Computed values

Mn2PdCuSb2 (R3m, No. 160) by r2SCAN meta-GGA => average Mn Bader charge 0.89 e, average Pd Bader charge -0.91 e, average Cu Bader charge -0.39 e, average Sb Bader charge -0.24 e
Ra3In2UO9 (P-3m1, No. 164) by r2SCAN meta-GGA => average Ra Bader charge 1.62 e, average In Bader charge 1.95 e, average U Bader charge 2.91 e, average O Bader charge -1.30 e
C8H12BiCu2I5N4 (P-1, No. 2) by r²SCAN+rVV10 => average Bi Bader charge 1.19 e, average Cu Bader charge 0.65 e, average C Bader charge 0.51 e, average N Bader charge -1.39 e, average H Bader charge 0.11 e, average I Bader charge -0.46 e
Ru2ZrAl (P4/mmm, No. 123) by r2SCAN meta-GGA => average Ru Bader charge -1.66 e, average Zr Bader charge 1.56 e, average Al Bader charge 1.76 e
C12H12BiCl3N2 (P-1, No. 2) by r²SCAN+rVV10 => average N Bader charge -1.37 e, average H Bader charge 0.08 e, average C Bader charge 0.17 e, average Bi Bader charge 1.76 e, average Cl Bader charge -0.65 e
Y4Pd12Ga (Im-3m, No. 229) by r2SCAN meta-GGA => average Y Bader charge 1.78 e, average Pd Bader charge -0.64 e, average Ga Bader charge 0.51 e
HfNbRu2 (Pmma, No. 51) by r2SCAN meta-GGA => average Hf Bader charge 1.58 e, average Nb Bader charge 1.11 e, average Ru Bader charge -1.35 e
alpha-magnesium silver antimonide by r2SCAN meta-GGA => average Mg Bader charge 1.59 e, average Ag Bader charge -0.48 e, average Sb Bader charge -1.11 e
NaBaYWO6 (F-43m, No. 216) by r2SCAN meta-GGA => average Na Bader charge 0.91 e, average Ba Bader charge 1.60 e, average Y Bader charge 2.23 e, average W Bader charge 3.17 e, average O Bader charge -1.32 e
MgInGa14 (Amm2) by r2SCAN meta-GGA => average Mg Bader charge 1.52 e, average In Bader charge 0.17 e, average Ga Bader charge -0.12 e
SrCeAg2Br8 (P-1, No. 2) by r²SCAN+rVV10 => average Ag Bader charge 0.50 e, average Sr Bader charge 1.60 e, average Ce Bader charge 2.04 e, average Br Bader charge -0.58 e
C30H34N8O8 (P-1, No. 2) by r²SCAN+rVV10 => average C Bader charge 0.39 e, average H Bader charge 0.20 e, average O Bader charge -1.25 e, average N Bader charge -1.07 e